First-principles data

Task: estimate the r2SCAN+DMFT at 600 K with a fixed double counting result for HfTi2Fe2Rh3Sn3 in Imm2, No. 44 (double counting: fixed, bands: r2scan, kelvin: 600).
Answer: percentage of magnetic-ion-derived states at the poorer edge of the DMFT gap E_g, reported as 0 if E_g is zero or set by a wide band 0.00 %